We ran PBEsol at r2SCAN's lattice on P_Si–V_Si in 4H-silicon carbide (polytype 4H, total charge Q = -1, local symmetry Cs) and found that its smallest bond length r(P–C) at the defect centre is 1.702 angstrom.